DFT results

Formula	Space group	Case	Method	Remark	Result
diamond cubic Si	Fd3̄m	hydrogen–iron complex (Hᵢ–Feᵢ), charge +1, spin 1, about Cs symmetry, nucleus: Si with 1 H at 1.64 Å, 4 Si at 2.36 to 2.55 Å and 1 Fe at 2.44 Å, 2.44 Å from the atom with the most spin	DFT-HSE06	-	net spin on the atom (in its Voronoi cell) -0.062 electrons; net s spin on the atom (in its PAW sphere) -0.006 electrons; net p spin on the atom (in its PAW sphere) -0.007 electrons; net d spin on the atom (in its PAW sphere) -0.013 electrons
4H-SiC	-	vacancy–oxygen complex (V(Si)–O(C)), 4H polytype, charge -1, spin 1/2, on the hexagonal site of C and the quasi-cubic site of Si, about C1 symmetry, nucleus: Si with 4 C at 1.83 to 1.90 Å, 1.83 Å from the atom with the most spin	PBEsol on HSE06 geometries	-	net spin on the atom (in its Voronoi cell) 0.012 electrons
HfO₂	Pca2₁	hafnium vacancy, charge -3, spin 1/2, about C1 symmetry, nucleus: Hf with 7 O at 2.03 to 2.26 Å, 3.2 Å from the atom with the most spin	PBEsol on HSE06 geometries	this charge is never the stable one; the electron may be partly the host's own	net spin on the atom (in its Voronoi cell) -0.003 electrons
beta-Si₃N₄	-	hydrogen–vacancy complex (Hᵢ–V(N)), charge -1, spin 1/2, on the N site with 3 Si at a mean 1.74 Å, about C1 symmetry, nucleus: Si with 4 N at 1.71 to 1.74 Å, 5.48 Å from the atom with the most spin	DFT-HSE06	this charge is never the stable one	net spin on the atom (in its Voronoi cell) 0.011 electrons; net s spin on the atom (in its PAW sphere) 0.004 electrons; net p spin on the atom (in its PAW sphere) 0.005 electrons; net d spin on the atom (in its PAW sphere) 0.001 electrons